Simulation summary

Crystal & Symmetry & Case & Functional & Result \\
\hline
NaYMgWO6 & Pc & - & r2SCAN meta-GGA & volume per atom 11.4 Å³/atom \\
In3HfMg2(010) & Cmmm & - & r2SCAN meta-GGA & surface energy per unit area 0.77 J m-2 \\
Cu11Sb3(010) & Amm2 & - & r2SCAN meta-GGA & surface energy per unit area 0.78 J m-2 \\
Cd3TeS2 & Cc & - & the study of doping limits (r2SCAN+rVV10, against HSE06's band edges) & upper limit of the Fermi level under n-type doping, measured down from the CBM -0.63 eV; p-type dopability limit above the valence band edge -0.05 eV; lesser of the p-type doping limit above E_V and the n-type doping limit below E_C -0.63 eV \\
Gd2OSe2 & Pnma & - & HSE06 hybrid DFT & calculated direct band gap 2.50 eV \\
Y2Cu2Ag & Cmmm & (041) surface & r2SCAN+rVV10 & surface energy per unit area 1.31 J m-2 \\
Pt2Cd & I41/amd & (118) surface & RPBE & WF 4.67 eV \\
Mo3MnB4 & Pm & - & r2SCAN meta-GGA & enthalpy of formation -0.48 eV/atom \\
Mn5Ir & Cmmm & (110) surface & r2SCAN meta-GGA & surface energy per unit area 1.96 J m-2 \\
In7SbSe20(100) & Cm & - & r2SCAN+rVV10 & surface energy per unit area 0.18 J m-2 \\
SnTi2O6(10-12) & P-31m & - & r2SCAN+U+rVV10 & surface energy per unit area 1.29 J m-2 \\
NbTe5(010) & Cmcm & - & RPBE & RPBE-calculated hydrogen adsorption energy ΔE_H* 0.89 eV; RPBE-calculated chlorine adsorption energy ΔE_Cl* 0.30 eV; RPBE adsorption energy of H relative to that of Cl 0.59 eV \\
VS & P63/mmc & Li interstitial & r2SCAN meta-GGA & partial atomic volume of a single added Li atom 9.3 Å^3; difference in total cell magnetic moment (with minus without one interstitial Li atom) 0.00 Bohr magnetons \\
B6P & R-3m & carriers: electrons & HSE06 with spin-orbit coupling where it matters, at 300 K & electron density-of-states effective mass (HSE06) 0.94 m_e \\
Hf2Nb2C3 & C2/m & - & DFT (PBEsol) & enthalpy of formation -0.81 eV/atom \\
HgCd3Pb2 & R-3m & - & r2SCAN meta-GGA & enthalpy of formation 0.03 eV/atom \\